Computed values

crystal	symmetry	case	functional	result	measured
ZrSe3	No. 11	-	LDA+SOC	calculated band gap 0.19 eV	optical gap 1.25 eV (ZrSe3 type)
B1 LuS	-	(001) facet, 15.9 Å slab	SevenNet-l3i5 (machine-learned potential)	surface energy 0.52 J/m²	-